Computed values

Within MACE-MPA-0 (machine-learned potential), BaEuZn$_{4}$Si$_{3}$Ge (Amm2) (1:1 superlattice) is found to have an average volume per atom of 20.3 A^3/atom. Within GGA-PBEsol, ZrTiSi (Pma2) (2 + 2 superlattice) is found to have an average volume per atom of 17.3 A^3/atom.